First-principles data

1. Li₂ReBr₅Cl (#1): HSE06 (remark: not the ground state; doubtful: it includes the strain energy of another functional's geometry) E_mix (ref. Li₂ReCl₆ and Li₂ReBr₆, both R3̄) 1.756 meV atom⁻¹